amorphous form of InGaZnO4, In atom (with a share of the trapped electrons; neighbours O at 2.18, 2.24 and 2.40 Å; nearest metal Ga at 2.77 Å; 2.56 Å from the defect) at an O vacancy holding one H (charge -1; as H on metal; the missing O was bonded to 1 In, 1 Ga and 1 Zn; nearest metals Ga at 1.8 Å, Zn at 2.1 Å, In at 2.6 Å, Zn at 2.7 Å and Zn at 3.3 Å) | r²SCAN ΔSCF (remark: not checked against measurements; a learned potential made the glass; it may ionize in a larger cell; metals trap two of the electrons, and in HSE06 such forms are almost never as stable as charge +1; includes a lasting rearrangement of the glass; without the cell's charged background, about 0.2 eV higher per unit of positive charge) | In 3d core-level binding energy shift relative to the In average in the defect-free film: -0.25 eV